DFT results

- cubic MnCu7 [Fm-3m]: r2SCAN DOS at E_F 0.33 per eV per atom